Simulation summary

At the r²SCAN+rVV10 level, I-Cu2MoS4 (I-42m) shows a bulk modulus of 33 GPa.
According to r²SCAN+rVV10, LaSbS3 (P21/c) has a mean electron mass of 1.20 electron masses.